ZnAlBiTe in R3m, rhombohedral; LC-ωPBE; computed smallest direct gap 5.146 eV
Ba3SSe2 in P-3m1, trigonal, cell parameters taken from Pb3SSe2; GW (G0W0@HSE06); computed smallest direct gap 3.067 eV
ordered Sc0.75In0.25N in Pm-3m, cubic; WC; computed smallest direct gap 0.676 eV
Ga2AlP3 in I-4m2, tetragonal, (001) in-plane biaxial strain of +3%, no out-of-plane cell relaxation; PBEsol+D3(BJ)+SOC; computed smallest direct gap 1.431 eV
cesium tribromide (CsBr3) in P-1, triclinic; optB86b-vdW; computed smallest direct gap 1.948 eV
HfSnO4 in P21/c, monoclinic; HISS; computed smallest direct gap 5.412 eV
CaPbSO6 in P312, trigonal; LDA; computed smallest direct gap 1.879 eV
In2AlGaSe4 in P1, triclinic; sX-LDA; computed smallest direct gap 1.114 eV